CdNa₂SiS₄ (space group I4̄2m, no. 121) by MN15-L → harmonic mean of the directional hole effective masses 1.347 m_e
MoY₆O₁₂ (space group R3̄, no. 148) by GGA-PBEsol (remark: doubtful) → harmonic mean of the directional hole effective masses 2.098 m_e
Cs3KAg2P2 (space group Pm) by rMGGAC → harmonic mean of the directional hole effective masses 1.981 m_e
ZnSe (space group P42/mnm) by GGA-PBEsol → harmonic mean of the directional hole effective masses 0.286 m_e [experimental value: ZnSe (zincblende, F-43m): hole mass = 0.6 m_e]
C₂₀H₁₀N₂ (space group P1̄, no. 2), 1.5 GPa by non-SCC DFTB+LJ (tight binding) (remark: doubtful) → harmonic mean of the directional hole effective masses 7.659 m_e
TlAg₂CsSe₂ (space group P3̄m1, no. 164) by GAM → harmonic mean of the directional hole effective masses 0.613 m_e, GH 11.32 GPa, Young's modulus (Voigt–Reuss–Hill average) 29.12 GPa, elastic tensor component C11 49.70 GPa, elastic tensor component C12 22.43 GPa
C₁₉H₁₄F₆N₂ (space group P1̄, no. 2), 1.5 GPa by r2SCAN+rVV10 (remark: doubtful) → harmonic mean of the directional hole effective masses 3.436 m_e
C₈O₄S₂ (space group Pnnm, no. 58), in the C₈O₄Se₂ lattice by r2SCAN+D4 → harmonic mean of the directional hole effective masses 1.599 m_e